First-principles data

R-3m CuCrO2(1-102) on Pnma SrHfO3(010) | r2SCAN+rVV10 with HSE06 band edges | VBO (CuCrO2 − SrHfO3) 2.25 eV | CBO (CuCrO2 − SrHfO3) -0.23 eV
F-43m InP(100) on R-3m LiRhO2(10-14) | r2SCAN+rVV10 with HSE06 band edges | VBO (InP − LiRhO2) 0.58 eV | CBO (InP − LiRhO2) -1.42 eV